Compound  Space group  System  Functional  Remark  Nearest-neighbour Pt–La distance, charge state -3 [Å]  Nearest-neighbour Pt–La distance, charge state -4 [Å]
cubic La2O3  Ia-3  interstitial Pt  DD-RSH-CAM  this charge state isn't settled  2.69  2.71